{"compound": "CoIn6Bi2", "space_group": "P-62m", "system": "(10-10) surface, 20.7 Å film", "method": "r²SCAN", "work function [eV]": 4.3}
{"compound": "Rh3Sn", "space_group": "I4/mmm", "system": "(100) surface, 5.9 Å film", "method": "GGA-PBEsol", "work function [eV]": 4.8}
{"compound": "Mg2HfZn3", "system": "(101) film, about 12 Å thick ({310} on the underlying cubic axes)", "method": "r2SCAN-L", "work function [eV]": 4.0}
{"compound": "Al1 Rh2 Ta1", "space_group": "I4/mmm", "system": "(100) surface, d_slab = 6.1 Å", "method": "LDA", "work function [eV]": 4.9}